When KN3(11-20) in R-3m (10.3 Å thin film) is calculated with LAK, the computed minimum direct band gap is 4.169 eV.

When Hf4C2SbTe in P-6m2 is calculated with HISS, the density of electronic states g(E) within roughly 0.4 eV on either side of the Fermi level is 0.231 states/eV per atom.

We ran PET-OMat-S (machine-learned potential) on a Cu_Au center in TiCo4Au in F-43m (on 1 of 4 sublattice sites) and found that its substitution energy is 0.4 eV.

When a sheet of WMo4S5Se5 in Cm (1 layer) is calculated with rev-vdW-DF2, the E_f is -0.8 eV per atom.

When the (11-20) surface of In2Ga2AsSb3 in P3m1 (6.6 Å film) is calculated with r²SCAN+D3(BJ), the IP is 5.1 eV.

We ran r2SCAN on MgRh2Ni in I-4m2 (remark: doubtful: the average over energy may be far from the value at the Fermi level itself, and can even change the other way) and found that its density of electronic states g(E) within roughly 0.4 eV on either side of the Fermi level is 0.991 states/eV per atom.

When a neutral Ge interstitial in SnGeO4 in C2/m (36-atom cell, from the pure elements) is calculated with r2SCAN, the formation energy is -0.2 eV.

We ran r2SCAN on a Cd_Zn center (site 1 of 4) in Ir2AgZn9 in P4/mmm (on 1 of 36 sublattice sites) and found that its density of electronic states g(E) within roughly 0.4 eV on either side of the Fermi level is 0.276 states/eV per atom.

We ran PET-MAD-S 1.6 (machine-learned potential) on LuSn2 in Cmcm and found that its mean atomic volume is 25 Å³/atom.

When a Mg_Ca[0] center in ordered Ba0.5Ca0.5Mg0.5Zn0.5 in F-43m (32-site supercell, all Δμ = 0 relative to the elemental phases) is calculated with SevenNet-l3i5 (machine-learned potential), the formation energy is 0.3 eV.

When a Ga_In center in In2Si2O7 in Fd-3m (on 1 of 8 sublattice sites) is calculated with PBEsol, the substitution energy is -0.4 eV.

When CdHg2Se3 in Cc is calculated with HISS, the computed band gap Eg is 0.7 eV.

When S substituting for Se in Zr3Zn4Se in I4/mcm (1 in 4) is calculated with HISS, the density of electronic states g(E) within roughly 0.4 eV on either side of the Fermi level is 0.389 states/eV per atom.

We ran HSE06 on a neutral Zn-on-Mg antisite in MgZn5S5Se in P3m1 (48-atom cell, from the pure elements) and found that its formation energy is 1.2 eV.

When a Va_N[0] center (site 1 of 3) in VS2N3Br2 in P-1 (32-site supercell) is calculated with r²SCAN+D3(BJ), the total magnetization of the cell is 1 Bohr magnetons and the maximum spin magnetic moment on a single atom is 0.756 Bohr magnetons.

We ran r2SCAN on RuRhCr2P4 in Pm (remark: not the ground state; doubtful: it relaxed to a cell whose proportions differ from the given one's by over 8%) and found that its density of electronic states g(E) within roughly 0.4 eV on either side of the Fermi level is 0.416 states/eV per atom, its spin polarization P close to the Fermi level is -16.50 %, its VRH shear modulus G is 93.16 GPa, its polycrystalline Young's modulus (Hill) is 230.6 GPa, its maximum phonon frequency at Γ (simulation cell) is 394.3 cm⁻¹ and its maximum spin magnetic moment on a single atom is 2.371 Bohr magnetons.

When Cd4SnSe5 in I4/mmm is calculated with PBEsol, the mean atomic volume is 23 Å³/atom.

When CuZnP2O7 in C2 is calculated with r²SCANh, the computed energy gap between occupied and unoccupied states is 2.703 eV and the maximum spin magnetic moment on a single atom is 0.789 Bohr magnetons.

When thortveitite-type Sc2Ge2O7 is calculated with DD-RSH-CAM, the computed width of the largest electronic gap close to EF is 8.155 eV and the computed energy gap between occupied and unoccupied states is 8.155 eV.

We ran r2SCAN on the (001) surface of BaAuGa2 in Cmcm (7.2 Å film) and found that its density of electronic states g(E) within roughly 0.2 eV on either side of the Fermi level is 0.498 states/eV per atom.

We ran PBEsol on a Ga_Zr[0] center (6-fold site) in Zr4GaC3 in P6_3/mmc (48-site supercell, all Δμ = 0 relative to the elemental phases) and found that its formation energy is 5.4 eV.

When a Cl_S center in Cs2PdS2 in Immm (on 1 of 14 sublattice sites) is calculated with MACE-MPA-0 (machine-learned potential), the substitution energy is -0.8 eV.

When BaPdRhGe2 in I-4m2 is calculated with HSE12s, the density of electronic states g(E) within roughly 0.4 eV on either side of the Fermi level is 0.518 states/eV per atom.

When the (110) surface of Pt2Cu3 in P42/m (8.2 Å film) is calculated with HSE06 (remark: doubtful: it includes the strain energy of another functional's geometry), the surface energy per unit area is 1.8 J m-2.